First-principles data

At the DFT-r2SCAN level, the (010) surface of Ca5Zn4 (C2/m) (ending in Ca5Zn4 over Ca5Zn4) shows a change in distance of the outermost Zn atoms from the slab midplane on relaxation of -0.24 Å.